Crystal; Symmetry; Case; Theory; Result
ZrTiGaC; Pm; 1 + 1 superlattice; r2SCAN; "calculated density 6.025 g/cc; avg. NN distance rNN 2.314 angstrom; unit cell dimension a 5.571 angstrom; b-axis length 3.199 angstrom; lattice constant c 7.081 angstrom; interaxial angle β in the conventional cell 105.3 °"
CrNV; P-31m, no. 162; 2/2 superlattice; r2SCAN; DOS near EF (about ±0.4 eV) 0.875 states/eV per atom
PNBr2; Cmc21; -; HSE06+D3; electron effective mass 1.22 m_0
P2Ru3; P-3m1, no. 164; -; PBEsol; DOS near EF (about ±0.4 eV) 0.600 states/eV per atom
Mg2C; Fm-3m; -; r2SCAN; atomic volume 13.3 A^3/atom
Ag2BrCsI2; Cmcm, no. 63; -; SevenNet-l3i5 (machine-learned potential); bulk modulus K 6 GPa
ordered AlGaSe1.5S0.5Te; Pm, no. 6; 2/2 superlattice; HSE06; "average distance d_avg from Al to the 4 nearest atoms 2.442 angstrom; average distance d_avg from Ga to the 4 nearest atoms 2.462 angstrom"
TiSnO4; P2/c; 1 + 1 superlattice; r2SCAN; atomic volume 11.1 A^3/atom